Calculated properties

formula & system & functional & remark & share of the named motion in the band [%] \\
\hline
amorphous SiO2 with 4.1 OH per nm² & band of the bend of OH bonded to Si (mixed with the Si-O stretch of OH bonded to Si; one mode per cell) at the reacting site after the step O-H* + O-SiCl3* → (O)2SiCl2* + HCl (earlier: SiCl4 binds at O-H and loses Cl as HCl), 1.5 nm² cell & r2SCAN+rVV10 & one small patch, and a learned potential made the glass; the product may have lower forms & 58 \\